With r2SCAN, we obtain for rhombohedral In2 Pd3 Ti2 in No. 166 an electric field gradient (EFG) Vzz at titanium nuclei of 3.59 ×10²¹ V/m², an asymmetry parameter of the electric field gradient at Ti of 0.00, a magnitude of the Ti quadrupole coupling constant of 21.4 MHz, a position of the highest-frequency peak in the titanium NQR spectrum of 4.59 MHz, an electric field gradient (EFG) Vzz at indium nuclei of -5.48 ×10²¹ V/m² and an asymmetry parameter of the electric field gradient at In of 0.00.
With r2SCAN, we obtain for Hf7ZrO16 in P-1 a m* of holes at 44° from the normal to (100) of 1.5 m₀, a hole effective mass mh* at 42° from the (001) normal of 2.3 m₀ and a hole effective mass mh* at 44° from the b* axis of 16 m₀.
With r2SCAN, we obtain for Sr2Pd2Ag3 in C2/m an average volume per atom of 23 Å³ per atom.
Calculations on monoclinic N5 Sc6 in No. 12 with r2SCAN yield an avg. Bader vol. (Sc) of 9.9 Å3 and an avg. Bader vol. (N) of 14.5 Å3.
Calculations on monoclinic Br1 Er1 H2 O2 in No. 11 with HSE06 (remark: 4f levels left out) yield a calculated minimum direct band gap of 5.24 eV.
Calculations on monoclinic C14H10CoN8O2 in No. 12 with r2SCAN+rVV10 yield an enthalpy of formation of 0.1 eV/atom.
With r2SCAN+rVV10 shifted to the HSE06 gap, we obtain for chalcopyrite AgGaSe2 in No. 122 a refractive index n (λ → ∞) of 2.69, a high-frequency dielectric constant of 7.22, a refractive index at 589 nm of 2.97, an optical birefringence (λ → ∞) of 0.043, a birefringence at 589 nm of 0.142 and an E_onset (direct absorption, α = 1/μm) of 1.59 eV. When it is measured, the refractive index is 2.6 (chalcopyrite, mid-infrared), the electronic permittivity is 6.8 (298 K) and the size of the birefringence is 0.0328 (ne < no).
Calculations on monoclinic Cl7 S1 Ta3 in No. 8 with r2SCAN+rVV10 yield an avg. Bader vol. (Ta) of 13.0 Å3, an avg. Bader vol. (S) of 24.6 Å3 and an avg. Bader vol. (Cl) of 25.3 Å3.
Calculations on orthorhombic Cs1 F6 Pd1 Zn1 in No. 74 with HSE06 yield a calculated electronic band gap of 2.6 eV.
Calculations on tetragonal F5 Na1 O1 Rb2 Sn1 in No. 107 with r2SCAN+SOC yield a r2SCAN Eg w/ SOC of 3.50 eV.
Calculations on tetragonal Eu2 Pb1 Sn1 Te4 in No. 123 with r2SCAN+rVV10 yield an energy above the convex hull of 12 meV atom⁻¹, a cohesive energy of 3.84 eV/atom, a D_calc of 6.95 g cm⁻³ and a formation energy with SOC of -1.141 eV/atom.
Calculations on triclinic C10H24CuN4O14 in No. 2 with r2SCAN+rVV10 yield a number of electrons in occupied 2p states per C atom of 2.3, a VBM-referenced center of mass of the occupied C 2p partial DOS of -6.44 eV, a number of electrons in occupied 2p states per O atom of 4.8 and a VBM-referenced center of mass of the occupied O 2p partial DOS of -4.28 eV.
Calculations on tetragonal Ba1 In1 Li1 in No. 139 with r2SCAN yield a magnitude of the Ba quadrupole coupling constant of 22.8 MHz, a position of the highest-frequency peak in the barium NQR spectrum of 11.4 MHz, an electric field gradient (EFG) Vzz at indium nuclei of -3.33 ×10²¹ V/m², an asymmetry parameter of the electric field gradient at In of 0.00, a magnitude of the In quadrupole coupling constant of 62.2 MHz and a position of the highest-frequency peak in the indium NQR spectrum of 10.4 MHz.
Calculations on cubic Pd12 W1 in No. 204 with r2SCAN yield a number of electrons in occupied 5d states per W atom of 4.5, a normalized first moment of the occupied W 5d projected density of states about EF of -4.01 eV, a number of electrons in occupied 4d states per Pd atom of 9.3 and a normalized first moment of the occupied Pd 4d projected density of states about EF of -2.63 eV.
Calculations on rhombohedral Mo1 O6 V3 in No. 146 with r2SCAN+U yield a modulus of rigidity of 62.3 GPa, an E-modulus of 170 GPa, a transverse contraction ratio of 0.37, a D_calc of 5.40 g cm⁻³, a bulk modulus under hydrostatic loading of 216 GPa and an AU of 0.43.
Calculations on Ba2Ca(HPO4)2(H2PO4)2 in P21/c with r2SCAN yield a pressure derivative of the band gap of 106 meV/GPa, a calculated V(dE_g/dV) of -5.74 eV, a calculated aV (lowest direct gap) of -5.83 eV and a bulk modulus under hydrostatic loading of 54.1 GPa.
With r2SCAN, we obtain for orthorhombic Au1 Pd2 in No. 71 a palladium 4d density of states at the Fermi energy per eV per palladium atom of 1.37 and a gold 5d density of states at the Fermi energy per eV per gold atom of 0.36.
With r2SCAN, we obtain for cubic Al1 Fe1 Mn1 Ta1 in No. 216 a log-log slope of magnetic moment versus volume of 1.05 and a bulk modulus under hydrostatic loading of 149 GPa.
Calculations on trigonal Ag2 Ga1 In1 O4 in No. 164 with r2SCAN yield a modulus of rigidity of 35.5 GPa, an E-modulus of 98.1 GPa, a transverse contraction ratio of 0.38, a D_calc of 7.23 g cm⁻³, a bulk modulus under hydrostatic loading of 134 GPa and an AU of 6.8.
Calculations on orthorhombic H3 Mg1 Na1 in No. 62 with r2SCAN yield a magnitude of the Mg quadrupole coupling constant of 0.514 MHz and a position of the highest-frequency peak in the magnesium NQR spectrum of 0.148 MHz.
With r2SCAN, we obtain for orthorhombic Mg1 O3 Po1 in No. 62 an electron effective mass for density of states calculations of 1.8 m₀, an electron effective density of states (Nc) at room temperature of 6.3e+19 cm^-3, a splitting between the lowest and second-lowest conduction bands of 0.00 eV, a mh* of 4.1 m₀, a valence band DOS mass of 6.1 m₀ and an effective density of states in the valence band at room temperature of 3.8e+20 cm^-3.
With r2SCAN, we obtain for rhombohedral Pa1 Sc3 Tc3 in No. 160 a number of electrons in occupied 6d states per Pa atom of 3.5, a normalized first moment of the occupied Pa 6d projected density of states about EF of -2.61 eV, a number of electrons in occupied 5f states per Pa atom of 1.9, a normalized first moment of the occupied Pa 5f projected density of states about EF of -1.47 eV, a number of electrons in occupied 3d states per Sc atom of 1.7 and a normalized first moment of the occupied Sc 3d projected density of states about EF of -1.68 eV.
Calculations on monoclinic ordered RhSn0.25Ge0.75 in No. 6 with r2SCAN yield a rhodium 4d density of states at the Fermi energy per eV per rhodium atom of 0.51, a tin 5s density of states at the Fermi energy per eV per tin atom of 0.068, a tin 5p density of states at the Fermi energy per eV per tin atom of 0.36, a germanium 4s density of states at the Fermi energy per eV per germanium atom of 0.059 and a germanium 4p density of states at the Fermi energy per eV per germanium atom of 0.34.
Calculations on Cs4RbKAs2 in P-6m2 with r2SCAN+rVV10 yield an enthalpy of formation of -0.5 eV/atom.